First-principles data

[r2SCAN meta-GGA] La₂NiGeN (space group P2₁/m): ρ × λ (worst axis) = 106 ×10⁻¹⁶ Ω m²